Simulation summary

* copper hafnium iodide (Cu2HfI6) (Pc): r2SCAN+rVV10 density ρ 5.59 g cm⁻³, energy relative to the most stable decomposition products 0 meV per atom, atomization energy per atom 3.29 eV/atom